rev-vdW-DF2 predicts that tetragonal BaAl2Te4 in #97 has a G_H of 16.42 GPa, a Young's modulus (Voigt–Reuss–Hill average) of 40.83 GPa, an elastic stiffness c11 of 39.20 GPa, an elastic stiffness c12 of 18.40 GPa and an elastic stiffness c13 of 15.73 GPa.

MEAM (force field) gives tetragonal Fe2Co3Ni3 in #115 a G_H of 84.11 GPa, a Young's modulus (Voigt–Reuss–Hill average) of 221.3 GPa, an elastic stiffness c11 of 280.0 GPa, an elastic stiffness c12 of 163.7 GPa, an elastic stiffness c13 of 158.8 GPa and an elastic stiffness c33 of 278.9 GPa.

PET-OMat-S (machine-learned potential) gives IrCo2NiSi8 in R3m a G_H of 47.97 GPa, a Young's modulus (Voigt–Reuss–Hill average) of 129.8 GPa, an elastic stiffness c11 of 206.5 GPa, an elastic stiffness c12 of 105.2 GPa, an elastic stiffness c13 of 119.5 GPa and an elastic stiffness c33 of 226.3 GPa.

PET-OMat-S (machine-learned potential) gives orthorhombic ZnAg3 in #65 a G_H of 22.46 GPa, a Young's modulus (Voigt–Reuss–Hill average) of 62.01 GPa, a ν_VRH of 0.380, an aggregate compressional wave velocity V_P of 3.512 km s⁻¹, an aggregate shear-wave velocity V_S of 1.543 km s⁻¹ and a Debye temperature Θ_D from the average sound velocity of 201.3 K.

SevenNet-l3i5 (machine-learned potential) gives orthorhombic PdCoSi2 in #26 a G_H of 41.56 GPa, a Young's modulus (Voigt–Reuss–Hill average) of 114.6 GPa, a ν_VRH of 0.379, an aggregate compressional wave velocity V_P of 5.588 km s⁻¹, an aggregate shear-wave velocity V_S of 2.466 km s⁻¹ and a Debye temperature Θ_D from the average sound velocity of 348.4 K.

PET-OMat-S (machine-learned potential) gives AlLaFe2O6 in R3 a G_H of 66.15 GPa, a Young's modulus (Voigt–Reuss–Hill average) of 173.8 GPa, an elastic stiffness c11 of 281.1 GPa, an elastic stiffness c12 of 122.8 GPa, an elastic stiffness c13 of 91.83 GPa and an elastic stiffness c33 of 235.6 GPa.

bond-order (force field) predicts that rhombohedral Cd6Se5Te in #146 has a G_H of 15.67 GPa, a Young's modulus (Voigt–Reuss–Hill average) of 41.95 GPa, an elastic stiffness c11 of 63.15 GPa, an elastic stiffness c12 of 34.18 GPa, an elastic stiffness c13 of 30.89 GPa and an elastic stiffness c33 of 72.64 GPa.

LDA predicts that Cd2ZnSe3 in P3m1 has a G_H of 19.57 GPa, a Young's modulus (Voigt–Reuss–Hill average) of 52.92 GPa, an elastic stiffness c11 of 88.55 GPa, an elastic stiffness c12 of 44.49 GPa and an elastic stiffness c13 of 42.12 GPa.

PET-OMAD-S (machine-learned potential) gives GaY2N3 in P3m1 a G_H of 33.77 GPa, a Young's modulus (Voigt–Reuss–Hill average) of 92.88 GPa, an elastic stiffness c11 of 178.8 GPa, an elastic stiffness c12 of 97.83 GPa, an elastic stiffness c13 of 86.45 GPa and an elastic stiffness c33 of 220.1 GPa.

LDA predicts that BaCa2Bi2 in P-3m1 has a G_H of 17.10 GPa, a Young's modulus (Voigt–Reuss–Hill average) of 43.60 GPa, an elastic stiffness c11 of 55.26 GPa, an elastic stiffness c12 of 25.38 GPa and an elastic stiffness c13 of 23.33 GPa.

LDA gives trigonal CdZnTe2 in #156 a G_H of 19.07 GPa, a Young's modulus (Voigt–Reuss–Hill average) of 50.62 GPa, an elastic stiffness c11 of 73.89 GPa, an elastic stiffness c12 of 37.24 GPa and an elastic stiffness c13 of 31.06 GPa.

MACE-MPA-0+D3(BJ) (machine-learned potential) gives monoclinic W4Se5Te3 in #8 a G_H of 35.75 GPa, a Young's modulus (Voigt–Reuss–Hill average) of 90.66 GPa and a ν_VRH of 0.268.